DFT results

DD-r2SCAN gives an interstitial molybdenum atom in monoclinic HfO2 (P21/c, monoclinic) (total spin moment of 2 μB in the +4 charge state and 1 μB in the +3 charge state) (remark: the spin is unsure; an unsure charge correction; such values missed their lab check) a reorganisation energy λ for q = +4, starting at the q = +3 equilibrium geometry of 0.87 eV, an electron–phonon coupling strength (Huang–Rhys factor) in charge state +4, from the geometry of charge state +3 of 20, an effective phonon energy at charge +4, +4/+3 configuration coordinate of 36 meV, a reorganisation energy λ for q = +3, starting at the q = +4 equilibrium geometry of 0.88 eV, an electron–phonon coupling strength (Huang–Rhys factor) in charge state +3, from the geometry of charge state +4 of 20 and an effective phonon energy at charge +3, +4/+3 configuration coordinate of 36 meV.
ωB97M-V//ωB97X-D3(BJ) gives the gas-phase dissociation Zr(OMe)3(SMe)⁺ → Zr(OMe)3⁺ + SMe (remark: not checked against measurements) a dissociation energy at 0 K of 1.60 eV.
RPBE gives GeNi2Sr (P63/mmc, hexagonal) (remark: not checked against measurements) a specific Sharvin conductance, (0001) plane of 0.208 ×10¹⁵ S/m², a specific Sharvin conductance, (10-10) plane of 0.853 ×10¹⁵ S/m², a specific Sharvin conductance, (11-20) plane of 0.832 ×10¹⁵ S/m², a specific Sharvin conductance, (10-11) plane of 0.811 ×10¹⁵ S/m² and an orientation-averaged ballistic conductance per unit area of 0.679 ×10¹⁵ S/m².
rev-vdW-DF2 predicts that decomposition of surface-bound RuF3 to RuF2* and F* on Ru/Si-terminated CsCl-type RuSi (110) (remark: this method puts whole depositions too far uphill) has an energy of reaction with all species adsorbed separately of -0.41 eV.
HSE06-D3(BJ)//r2SCAN+rVV10 predicts that the reaction HfBr4* → Hf vacancy + HfBr4(g) at a top Hf atom (originally bonded to 6 F) on a-HfF4 (1.39 nm^2 surface supercell) (remark: not checked against measurements; a state may be metastable; one site of one small amorphous model) has a desorption energy (E_des) of the etch product of 1.94 eV.
ωB97M(2)//PBE0-D3(BJ) gives the gas-phase reaction W(NtBu)2(NMe2)2 + H2O → W(NtBu)2(NMe2)(OH) + HNMe2 (remark: not checked against measurements) a reaction enthalpy at 298 K of -10.5 kJ mol⁻¹.
RPBE predicts that a trivalent silicon defect bonded to three oxygen atoms near the interface of SiO2 on the polar faces of 4H-SiC (4.6 Å into the amorphous SiO2 from interface 1, the Si face, (0001), of 4H-SiC against SiO2, total charge 0, reaction: Si-Cl + H2O → Si-OH + HCl) (remark: one path at one site in one model; an end point may not be fully relaxed; not checked against measurements) has an initial-state energy EIS referenced to the isolated neutral passivated dangling bond and H2O(g) of 0.46 eV.
rev-vdW-DF2//r2SCAN+rVV10 predicts that dicarbonyl(cyclopentadienyl)cobalt adsorbed on a full inhibitor layer of aniline (bound by aniline → C6H6N* + ½ H2; 1.9 per nm²) on clean ruthenium (0001) surface (simulation cell cross-section 1.57 nm²) (remark: not checked against measurements) has a molecular ΔE_ads (negative for binding) of -2.85 eV.